* boron-doped wurtzite AlN (16.7% of cation sites) with dopants filling consecutive basal planes in turn, zero stress, Al<sub>40</sub>B<sub>8</sub>N<sub>48</sub> supercell, homogeneous polarization switching via the layered hexagonal phase: HSE06 on r2SCAN+rVV10 geometries theoretical band gap E<sub>g</sub> (at the transition state) 3.8 eV
* scandium-doped wurtzite GaN (33.3% of cation sites) with dopants filling consecutive basal planes in turn, Ga<sub>32</sub>Sc<sub>16</sub>N<sub>48</sub> supercell, cell shape and volume relaxed to zero stress: DFT-HSE06 (remark: this method missed its lab check) theoretical band gap E<sub>g</sub> (counting any defect levels) 3.6 eV
* monoclinic (P21/c) HfO2 with Al on 6.25% of the cation sites and compensating vacancies on 1.56% of the O sites, clamped to the polar phase's (001) plane at -1% biaxial strain, in its own lowest orientation, one quasi-random Hf30Al2O63 cell: r2SCAN+rVV10 (remark: not checked against measurements) theoretical band gap E<sub>g</sub> (counting any defect levels) 4.6 eV
* t-phase Hf<sub>0.5</sub>Zr<sub>0.5</sub>O<sub>2</sub> (P42/nmc) with 12.5% Gd (cation-site basis) and 3.12% compensating O vacancies (O-site basis), film constrained in plane to the (111) net of the polar phase, biaxially strained by +2%, own lowest-energy orientation, alloy modeled by one Hf<sub>14</sub>Zr<sub>14</sub>Gd<sub>4</sub>O<sub>62</sub> SQS: HSE06 on r2SCAN+rVV10 geometries (remark: not checked against measurements; the tetragonal cell is distorted, and is tetragonal only on average; 4f levels left out) theoretical band gap E<sub>g</sub> (counting any defect levels) 5.6 eV
* polar orthorhombic (Pca21) Hf0.5Zr0.5O2 with La on 12.5% of the cation sites, Ge on 6.25% of the cation sites and compensating vacancies on 3.12% of the O sites, stress-free, one quasi-random Hf13Zr13La4Ge2O62 cell: HSE06 on r2SCAN+rVV10 geometries (remark: not checked against measurements) theoretical band gap E<sub>g</sub> (counting any defect levels) 5.3 eV
* polar orthorhombic (Pca21) Hf0.5Zr0.5O2 with Y on 3.12% of the cation sites and Ta on 3.12% of the cation sites, stress-free, one quasi-random Hf15Zr15YTaO64 cell, uniform polarization reversal with oxygen crossing the cation planes, through Pbcm: HSE06 on r2SCAN+rVV10 geometries theoretical band gap E<sub>g</sub> (at the transition state) 5.3 eV
* P42/nmc tetragonal HfO<sub>2</sub> containing 25% germanium on the metal sites, σ = 0, single SQS configuration, Hf<sub>24</sub>Ge<sub>8</sub>O<sub>64</sub>: DFT-r2SCAN (remark: not checked against measurements; the tetragonal cell is distorted, and is tetragonal only on average) theoretical band gap E<sub>g</sub> (counting any defect levels) 4.3 eV
* wurtzite Al0.75Sc0.25N with Ca on 4.17% of the cation sites and Zr on 4.17% of the cation sites, stress-free, one quasi-random Al32Sc12Zr2Ca2N48 cell: HSE06 on r2SCAN+rVV10 geometries (remark: this method missed its lab check) theoretical band gap E<sub>g</sub> (counting any defect levels) 4.1 eV
* Si/Ti co-substituted ZrO<sub>2</sub> (monoclinic, P21/c) with cation fractions of 6.25% and 6.25%, respectively, σ = 0, single SQS configuration, Zr<sub>28</sub>Si<sub>2</sub>Ti<sub>2</sub>O<sub>64</sub>: DFT-HSE06 (remark: not checked against measurements; the monoclinic phase is strongly distorted) theoretical band gap E<sub>g</sub> (counting any defect levels) 4.8 eV
* polar orthorhombic (Pca21) Hf0.5Zr0.5O2 with Be on 9.38% of the cation sites and compensating vacancies on 4.69% of the O sites, stress-free, one quasi-random Zr15Hf14Be3O61 cell: DFT-PBEsol (remark: not checked against measurements) theoretical band gap E<sub>g</sub> (counting any defect levels) 3.8 eV
* polar orthorhombic (Pca21) Hf0.5Zr0.5O2 with La on 6.25% of the cation sites and F on 3.12% of the anion sites, stress-free, one quasi-random Hf15Zr15La2O62F2 cell, uniform polarization reversal through the tetragonal structure: HSE06 on r2SCAN+rVV10 geometries theoretical band gap E<sub>g</sub> (at the transition state) 5.8 eV
* tetragonal P42/nmc phase of HfO<sub>2</sub> with Gd (6.25% of cation sites) and Ti (3.12% of cation sites), charge-balanced by vacancies on 1.56% of the O sublattice, σ = 0, single SQS configuration, Hf<sub>29</sub>Gd<sub>2</sub>TiO<sub>63</sub>: DFT-r2SCAN (remark: not checked against measurements; 4f levels left out) theoretical band gap E<sub>g</sub> (counting any defect levels) 4.1 eV
* Pca2₁ Hf<sub>0.5</sub>Zr<sub>0.5</sub>O<sub>2</sub> with Y on 6.25% and Ta on 6.25% of the cation sites, film orientation (001), -2% biaxial strain, Hf<sub>14</sub>Zr<sub>14</sub>Y<sub>2</sub>Ta<sub>2</sub>O<sub>64</sub> simulation cell, one quasi-random structure: HSE06 on r2SCAN+rVV10 geometries (remark: not checked against measurements) theoretical band gap E<sub>g</sub> (counting any defect levels) 5.3 eV
* wurtzite-structure AlN with 8.33% of its cation sites occupied by Gd, ε = +1% (biaxial), (0001) film, Al<sub>44</sub>Gd<sub>4</sub>N<sub>48</sub> SQS supercell, collective wurtzite-to-wurtzite inversion via the layered-hexagonal geometry: HSE06 on r2SCAN+rVV10 geometries (remark: 4f levels left out) theoretical band gap E<sub>g</sub> (at the transition state) 3.6 eV
* perovskite modification of CaHfO<sub>3</sub>, sp. gr. Pnma, zero external stress: HSE06 on r2SCAN+rVV10 geometries (remark: not checked against measurements) theoretical band gap E<sub>g</sub> 6.2 eV
* t-phase HfO<sub>2</sub> (P42/nmc) with 6.25% Ca (cation-site basis) and 3.12% compensating O vacancies (O-site basis), film constrained in plane to the (111) net of the polar phase, biaxially strained by 0%, own lowest-energy orientation, alloy modeled by one Hf<sub>30</sub>Ca<sub>2</sub>O<sub>62</sub> SQS: HSE06 on r2SCAN+rVV10 geometries (remark: not checked against measurements; the tetragonal cell is distorted, and is tetragonal only on average) theoretical band gap E<sub>g</sub> (counting any defect levels) 5.8 eV
* wurtzite Al0.67Sc0.33N with C on 4.17% of the anion sites and O on 4.17% of the anion sites, stress-free, one quasi-random Al32Sc16C2N44O2 cell: DFT-HSE06 (remark: this method missed its lab check) theoretical band gap E<sub>g</sub> (counting any defect levels) 3.7 eV
* Ca-Si co-doped h-BN-like GaN (25% Ca, 25% Si of cation sites), constrained to be planar, σ = 0, single SQS configuration, Ga<sub>24</sub>Ca<sub>12</sub>Si<sub>12</sub>N<sub>48</sub>: r2SCAN+rVV10 (remark: the same calculation in HSE06 missed its lab check) theoretical band gap E<sub>g</sub> (counting any defect levels) 1.2 eV
* 180° polarization domain wall on the (010) plane of orthorhombic HfO<sub>2</sub> (space group No. 29, Pca2_1), with the tetragonal pattern reversed and the polar layers shifted by half a cell: HSE06 on r2SCAN+rVV10 geometries (remark: not checked against measurements) theoretical band gap E<sub>g</sub> (of a single domain, on the supercell's k-mesh) 6.1 eV, theoretical band gap E<sub>g</sub> (with the walls, on the supercell's k-mesh) 5.3 eV, VBM energy measured from the VBM of a single domain 0.53 eV, change in conduction band minimum from the single-domain value -0.25 eV
* P42/nmc tetragonal Hf<sub>0.5</sub>Zr<sub>0.5</sub>O<sub>2</sub> containing 6.25% cerium on the metal sites, film constrained in plane to the (001) net of the polar phase, biaxially strained by -3%, own lowest-energy orientation, alloy modeled by one Hf<sub>15</sub>Zr<sub>15</sub>Ce<sub>2</sub>O<sub>64</sub> SQS: HSE06 on r2SCAN+rVV10 geometries (remark: not checked against measurements) theoretical band gap E<sub>g</sub> (counting any defect levels) 4.3 eV
* anatase TiO<sub>2</sub> co-doped with 1 In and 1 V on Ti sites per 8 formula units, lowest arrangement found, stress-free, space group Cmm2: HSE06 on r2SCAN+rVV10 geometries (remark: not checked against measurements) theoretical band gap E<sub>g</sub> 3.4 eV
* polar AbA BcB configuration of parallel bilayer WSe<sub>2</sub>, 8 GPa out-of-plane compression, bottom-to-top site notation, anions capitalized: HSE06 on r2SCAN+rVV10 geometries (remark: not checked against measurements) theoretical band gap E<sub>g</sub> 1.3 eV
* zinc blende Al0.75Sc0.25N with In on 2.08% of the cation sites, stress-free, one quasi-random Al35Sc12InN48 cell: DFT-r2SCAN (remark: the same calculation in HSE06 missed its lab check) theoretical band gap E<sub>g</sub> (counting any defect levels) 3.4 eV
* wurtzite-structure Al<sub>0.83</sub>Sc<sub>0.17</sub>N with 16.7% of its cation sites occupied by Ga, σ = 0, single SQS configuration, Al<sub>32</sub>Sc<sub>8</sub>Ga<sub>8</sub>N<sub>48</sub>: DFT-HSE06 (remark: this method missed its lab check) theoretical band gap E<sub>g</sub> (counting any defect levels) 4.9 eV